| Crystal | Functional | Remark | Conduction band minimum relative to the vacuum level [eV] |
|---|---|---|---|
| AlN(0001), with NH2 on three in four of the top Al atoms and NH3 on the rest | r2SCAN+rVV10 | the slab has an unscreened polarization field; this level lies at the slab's back; a thin slab's edges, which may be those of its other face | -2.34 |
| β-Si3N4(0001) with 6.0 OH and 6.0 NH per nm² | r2SCAN+rVV10 | this level lies at the slab's back; the surface is metastable, as it has a lower form; a thin slab's edges, which may be those of its other face | -1.92 |
| bare α-quartz SiO2(0001), closed by siloxane bridges | HSE06//r2SCAN+rVV10 | a thin slab's edges, which may be those of its other face | -1.98 |